Simulation summary

Al on the Ta site at the (11-21) twin boundary in WC-type TaN, Γ = 1/0.66 atoms/nm² / DFT-PBEsol (remark: not checked against measurements) / free-surface minus interface segregation energy per solute atom (Rice-Wang, negative = embrittling), with the most stable site on either fracture surface: -2.19 eV
In at the coincidence interface of Cu(111) with C-terminated 3C-SiC(-1-1-1), one solute atom per 0.72 nm², matched at 13:9 surface cells, rotated by 13.9°, SiC strained by -1.4% and -1.4% / RPBE (remark: the same calculation in r2SCAN missed its lab check; an idealized interface, with no sites tried inside the SiC; includes a transfer of charge that parted faces wouldn't have) / solute-induced change in the work of separation per solute atom in the Rice-Wang model, solute on the SiC side after fracture (negative = embrittling): -1.48 eV
tungsten impurity at the CSL Σ3 (112)[1-10] symmetric tilt boundary in face-centred cubic copper, Γ = 1/0.63 atoms/nm² / RPBE (remark: only its sign in r2SCAN was checked against measurements) / solute-induced change in the work of separation per solute atom in the Rice-Wang model, solute staying where cleavage leaves it (negative = embrittling): 0.86 eV
copper at the coherent Ir(111)//Ru(0001) interphase boundary, Γ = 1/0.77 atoms/nm², 1:1 interface supercell, twisted by 0°, Ru lattice strained 0.5% and 0.5% / DFT-PBEsol (remark: the same calculation in r2SCAN missed its lab check; an idealized interface, with no sites tried inside the Ru; the conductor would break within itself first) / Rice-Wang change in work of separation per solute atom, solute on the Ir fracture surface (negative if embrittling): -0.34 eV
As-doped Σ5 (310)[001] symmetric tilt grain boundary of bcc Mo, Γ = 1/0.78 atoms/nm² / DFT-r2SCAN (remark: only its sign was checked against measurements) / solute-induced change in the work of separation per solute atom in the Rice-Wang model, solute staying where cleavage leaves it (negative = embrittling): -2.11 eV / Δ(2γ_int), solute left at its as-cleaved site: -0.43 J/m2
manganese segregated at the Mo(110)∥Ti(0001) coincidence interface, Γ = 1/1.05 atoms/nm², 15:14 interface supercell, twisted by 0.4°, Ti lattice strained 1.4% and -0.6% / RPBE (remark: the same calculation in r2SCAN missed its lab check; an idealized interface, with no sites tried inside the Ti; the partner has distorted; the host has moments that may be an artifact) / Rice-Wang change in work of separation per solute atom, solute on the Ti fracture surface (negative if embrittling): 1.38 eV
Co on the Si site at the (101) twin boundary in MnP-type NiSi, Γ = 1/1.01 atoms/nm² / RPBE (remark: not checked against measurements; the fracture surfaces are metastable) / solute-induced change in the work of separation per solute atom in the Rice-Wang model, solute staying where cleavage leaves it (negative = embrittling): -0.33 eV
Ru at the Cu(111)/h-BN interface (coherent, 2 BN layers), one solute atom per 0.66 nm², with BN strained 0.7% and 0.7% to fit a 1:1 surface-cell match at 0° rotation / r²SCAN+rVV10 (remark: the same calculation in r2SCAN missed its lab check; an idealized interface, with no sites tried inside the BN) / Rice-Wang change in work of separation per solute atom, solute on the Cu fracture surface (negative if embrittling): 0.01 eV / change in work of separation per unit area (solute on the Cu fracture surface): 0.00 J/m2
Ag at the Rh(111)/β-Si3N4(0001) coincidence interface, one solute atom per 1.56 nm², with Si3N4 strained 2% and 2% to fit a 25:3 surface-cell match at 30° rotation / DFT-PBEsol (remark: the same calculation in r2SCAN missed its lab check; an idealized interface, with no sites tried inside the Si3N4; the fracture surfaces are metastable) / Rice-Wang change in work of separation per solute atom, solute on the Rh fracture surface (negative if embrittling): -0.04 eV
Cl segregant at the Σ11 (113)[1-10] STGB in fcc Ag, Γ = 1/0.70 atoms/nm² / DFT-r2SCAN (remark: only its sign was checked against measurements) / free-surface minus interface segregation energy per solute atom (Rice-Wang, negative = embrittling), with the most stable site on either fracture surface: -1.87 eV / change in work of separation per area, solute in the most favourable surface site on either side of the fracture: -0.43 J/m2
Mn substituting for Co at the coincidence interface of Si-terminated CoSi2(111) with N-terminated WC-type TaN(0001), one solute atom per 0.86 nm², matched at 7:12 surface cells, rotated by 10.9°, TaN strained by -2.2% and -2.2% / RPBE (remark: the same calculation in r2SCAN missed its lab check; an idealized interface, with no sites tried inside the TaN; a lower structure may exist; the clean interface may be only metastable; the conductor would break within itself first; the fracture surfaces are metastable) / solute-induced change in the work of separation per solute atom in the Rice-Wang model, solute on the CoSi2 side after fracture (negative = embrittling): 0.94 eV
interfacial Sn in the Rh(111)/N-TiN(111) coincidence interface (N-terminated TiN), one solute atom per 1.00 nm², with TiN strained -0.4% and -0.4% to fit a 16:13 surface-cell match at 13.9° rotation / RPBE (remark: the same calculation in r2SCAN missed its lab check; an idealized interface, with no sites tried inside the TiN) / solute-induced change in the work of separation per solute atom in the Rice-Wang model, solute on the TiN side after fracture (negative = embrittling): -0.71 eV
C at the Σ11 (332)[1-10] STGB in bcc W, Γ = 1/0.94 atoms/nm² / DFT-PBEsol (remark: only its sign in r2SCAN was checked against measurements) / free-surface minus interface segregation energy per solute atom (Rice-Wang, negative = embrittling), with the most stable site on either fracture surface: 0.80 eV
Ti occupying W sites at the coincidence-lattice interface of tetragonal WSi2(110) against Ta-terminated TaN(0001) (WC structure), one solute atom per 0.71 nm², with TaN strained 3.1% and 2.3% to fit a 4:9 surface-cell match at 0.2° rotation / RPBE (remark: the same calculation in r2SCAN missed its lab check; an idealized interface, with no sites tried inside the TaN; the conductor would break within itself first) / solute-induced change in the work of separation per solute atom in the Rice-Wang model, solute on the WSi2 side after fracture (negative = embrittling): -0.46 eV
Mo substituting for Ni at the coincidence interface of NiAl(110) with O-terminated α-quartz SiO2(0001), one solute atom per 1.74 nm², matched at 15:8 surface cells, rotated by 30°, SiO2 strained by 2.9% and 0.8% / RPBE (remark: the same calculation in r2SCAN missed its lab check; an idealized interface, with no sites tried inside the SiO2; the partner has distorted; the conductor would break within itself first; the fracture surfaces are metastable; the bare oxygen-rich face may have a lower form) / solute-induced change in the work of separation per solute atom in the Rice-Wang model, solute on the NiAl side after fracture (negative = embrittling): 0.35 eV
Ru_Co substitutional defect at the Σ5 (310)[001] symmetric tilt GB in CoSi2 (fluorite), Γ = 1/0.89 atoms/nm² / DFT-r2SCAN (remark: not checked against measurements; the host has moments that may be an artifact; the fracture surfaces are metastable) / free-surface minus interface segregation energy per solute atom (Rice-Wang, negative = embrittling), with the most stable site on either fracture surface: -0.55 eV / change in work of separation per area, solute in the most favourable surface site on either side of the fracture: -0.10 J/m2 / free surface segregation energy E_seg (bulk CoSi2 substitutional reference, solute in its lowest-energy site on either fracture surface, exothermic negative): -1.90 eV
Ru substituting for Ni at the coincidence interface of Si-terminated NiSi2(111) with O-terminated α-quartz SiO2(0001), one solute atom per 0.88 nm², matched at 7:4 surface cells, rotated by 19.1°, SiO2 strained by 2.4% and 2.4% / DFT-r2SCAN (remark: this method missed its lab check; an idealized interface, with no sites tried inside the SiO2; the partner has distorted; the conductor would break within itself first; the bare oxygen-rich face may have a lower form) / solute-induced change in the work of separation per solute atom in the Rice-Wang model, solute on the NiSi2 side after fracture (negative = embrittling): 0.19 eV / solute-induced change in the work of separation per unit area, with the solute left on the NiSi2 fracture surface: 0.03 J/m2
Ta on the Si site at the coincidence interface between tetragonal MoSi2(110) and Ti-terminated TiN(111), one solute atom per 0.71 nm², with TiN strained 0.9% and 0.6% to fit a 4:9 surface-cell match at 0.1° rotation / RPBE (remark: the same calculation in r2SCAN missed its lab check; an idealized interface, with no sites tried inside the TiN; the conductor would break within itself first) / solute-induced change in the work of separation per solute atom in the Rice-Wang model, solute on the TiN side after fracture (negative = embrittling): 1.92 eV
sigma-5 (310)[001] symmetric tilt grain boundary in fcc Rh with In impurity, Γ = 1/0.91 atoms/nm² / RPBE (remark: only its sign in r2SCAN was checked against measurements) / free-surface minus interface segregation energy per solute atom (Rice-Wang, negative = embrittling), with the most stable site on either fracture surface: -0.92 eV
Mn at the coincidence boundary between Mo (110) and TiN (001), one solute atom per 0.84 nm², with TiN strained -1.9% and -4.1% to fit a 12:10 surface-cell match at 26.2° rotation / DFT-PBEsol (remark: the same calculation in r2SCAN missed its lab check; an idealized interface, with no sites tried inside the TiN; the fracture surfaces are metastable) / solute-induced change in the work of separation per solute atom in the Rice-Wang model, solute on the TiN side after fracture (negative = embrittling): 2.86 eV
Ru_Co at the Si-terminated CoSi2(111)/Si-terminated 3C-SiC(111) coincidence interface, one solute atom per 1.10 nm², with SiC strained 1.5% and 1.5% to fit a 9:13 surface-cell match at 13.9° rotation / DFT-r2SCAN (remark: this method missed its lab check; an idealized interface, with no sites tried inside the SiC; includes a transfer of charge that parted faces wouldn't have) / solute-induced change in the work of separation per solute atom in the Rice-Wang model, solute on the SiC side after fracture (negative = embrittling): 1.74 eV / solute-induced change in the work of separation per unit area, with the solute left on the SiC fracture surface: 0.25 J/m2
interstitial B at the Σ3 (111)[1-10] symmetric tilt grain boundary in fluorite NiSi2, one solute atom per 0.88 nm² / DFT-r2SCAN (remark: not checked against measurements; on the faces it's nearly two separate defects) / free-surface minus interface segregation energy per solute atom (Rice-Wang, negative = embrittling), with the most stable site on either fracture surface: 0.98 eV / change in work of separation per area, solute in the most favourable surface site on either side of the fracture: 0.18 J/m2
Zr substitution for Cu at the (101)[010] symmetric tilt GB in CuAl2 (θ phase), Γ = 1/0.92 atoms/nm² / DFT-r2SCAN (remark: not checked against measurements; a lower structure of the clean boundary exists; a lower, rearranged form isn't counted; may depend strongly on the coverage) / free-surface minus interface segregation energy per solute atom (Rice-Wang, negative = embrittling), with the most stable site on either fracture surface: -0.50 eV / change in work of separation per area, solute in the most favourable surface site on either side of the fracture: -0.09 J/m2 / free surface segregation energy E_seg (bulk CuAl2 substitutional reference, solute in its lowest-energy site on either fracture surface, exothermic negative): -1.72 eV
Si_Hf at the (011) twin boundary in monoclinic HfO2, charge state 0, single solute atom in a 1.13 nm² boundary cell / DFT-PBEsol (remark: not checked against measurements; the cut leaves faces that lie above the crystal's plain ones) / free-surface minus interface segregation energy per solute atom (Rice-Wang, negative = embrittling), with the most stable site on either fracture surface: -0.46 eV